a freestanding HfO2 membrane with (001) faces and 6 cation layers, derived from the polar oIII polymorph (Pca2_1) (polar axis c, 1×2 cell, with 2 × (OH⁻ added on the positive face and H⁺ added on the negative face), doped with 1 N for O and 1 F for O per 52 Å² cell, dopants in the outermost cation layer at the polarization's negative face) was studied in r2SCAN+rVV10 (remark: not checked against measurements), where its min. N–F dist. equals 3.00 Å and its average change in bond vectors far from the dopants equals 0.01 Å.